compound, symmetry, case, method, remark, result
Mo3TaSe6Te2, "Cm, no. 8", -, HSEsol, -, mean density of states in a window of roughly ±0.4 eV centred on EF 0.301 states/eV per atom
AlTi2C, "R-3m, no. 166", "neutral Ti antisite on the Al site (TiAl), simulation box of 28 atoms", DFT (PBEsol), -, mean density of states in a window of roughly ±0.4 eV centred on EF 0.609 states/eV per atom
Sc8P3S4O, R-3m, "Te substituting for S (site 1 of 2), 1 in 8", r2SCAN+SOC, -, mean density of states in a window of roughly ±0.4 eV centred on EF 0.407 states/eV per atom
NbTa3Hf2C6, "P-1, no. 2", -, r2SCAN meta-GGA, -, mean density of states in a window of roughly ±0.4 eV centred on EF 0.273 states/eV per atom
CoV5, "Cmmm, no. 65", "neutral vanadium vacancy (Vac_V) (next to 4 Co and 4 V), simulation box of 36 atoms", r2SCAN+rVV10, -, mean density of states in a window of roughly ±0.4 eV centred on EF 1.099 states/eV per atom
Ca2Zn2SiGe, P-6m2, -, r2SCAN meta-GGA, "doubtful: the average over energy may be far from the value at the Fermi level itself, and can even change the other way", mean density of states in a window of roughly ±0.4 eV centred on EF 0.241 states/eV per atom
Ir2ZrCa, "P4/mmm, no. 123", "neutral Ca antisite on the Zr site (CaZr), simulation box of 32 atoms", DFT (PBEsol), -, mean density of states in a window of roughly ±0.4 eV centred on EF 0.368 states/eV per atom
InRh4Sr2As3, "C222, no. 21", "Au substitutional on Rh (AuRh) (site 2 of 3), 1 of 12 replaced", optB88-vdW, -, mean density of states in a window of roughly ±0.4 eV centred on EF 0.634 states/eV per atom
Pd2Pt2SiGe, "P4mm, no. 99", -, MVS, -, mean density of states in a window of roughly ±0.4 eV centred on EF 0.196 states/eV per atom
Hf3C2Sb, "P63/mmc, no. 194", -, DFT (PBEsol), -, mean density of states in a window of roughly ±0.4 eV centred on EF 0.333 states/eV per atom
La2YRh4Sb3, P-4m2, -, r2SCAN+D3(BJ), -, mean density of states in a window of roughly ±0.4 eV centred on EF 0.689 states/eV per atom
Hf2ZrVS8, P2/m, "Cl substituting for S (next to 2 Hf and 1 V), 1 in 16", r2SCAN+D3(BJ), -, mean density of states in a window of roughly ±0.4 eV centred on EF 0.172 states/eV per atom; largest local spin magnetic moment μ_spin 1.615 μ_B
CoLaSrH6, "F-43m, no. 216", -, DFT (PBEsol), -, mean density of states in a window of roughly ±0.4 eV centred on EF 0.344 states/eV per atom; DOS spin polarization near EF 9.69 %; largest local spin magnetic moment μ_spin 0.319 μ_B
MoP2, "Cmc21, no. 36", "Rh substitutional on Mo (RhMo), 1 of 12 replaced", SG4, "doubtful: the average over energy may be far from the value at the Fermi level itself, and can even change the other way", mean density of states in a window of roughly ±0.4 eV centred on EF 0.214 states/eV per atom
Zr4WZn3, P4/mmm, -, DFT (PBEsol), -, mean density of states in a window of roughly ±0.4 eV centred on EF 0.700 states/eV per atom
Pd3Ba2As3, "Immm, no. 71", "neutral As vacancy (VAs) (3-fold site), simulation box of 32 atoms", DFT (PBEsol), -, mean density of states in a window of roughly ±0.4 eV centred on EF 0.394 states/eV per atom
Mo3TiSe2Te6, "P3m1, no. 156", "neutral Se vacancy (VSe) (next to 3 Ti), simulation box of 36 atoms", r2SCAN+SOC, doubtful: a reported test of magnetic order or of stability may not show what is said of it, mean density of states in a window of roughly ±0.4 eV centred on EF 0.163 states/eV per atom
InRh2Mg, "P4/mmm, no. 123", "neutral In vacancy (VIn), simulation box of 32 atoms", LDA+SOC, -, mean density of states in a window of roughly ±0.4 eV centred on EF 0.596 states/eV per atom
Hf4AlGe7, C2, "Si substituting for Al, 1 in 4", DFT (PBEsol), -, mean density of states in a window of roughly ±0.4 eV centred on EF 0.224 states/eV per atom
GaRhV6, "Pm-3, no. 200", "Fe substitutional on Rh (Fe_Rh), 1 of 4 replaced", HSEsol, -, mean density of states in a window of roughly ±0.4 eV centred on EF 0.650 states/eV per atom
NbWPd2Si2, P21/m, -, DFT-LDA, -, mean density of states in a window of roughly ±0.4 eV centred on EF 0.488 states/eV per atom
CdPtRh2O6, Cmmm, "neutral Pt-on-Rh antisite, 30-atom cell", DFT (PBEsol), -, mean density of states in a window of roughly ±0.4 eV centred on EF 0.553 states/eV per atom
Zr3O, "P6322, no. 182", "Zn substitutional on Zr (ZnZr), 1 of 18 replaced", DFT (PBEsol), -, mean density of states in a window of roughly ±0.4 eV centred on EF 0.694 states/eV per atom
AuPdTi6, "Pm-3, no. 200", "Li substitutional on Pd (LiPd), 1 of 4 replaced", r2SCAN+SOC, -, mean density of states in a window of roughly ±0.4 eV centred on EF 1.146 states/eV per atom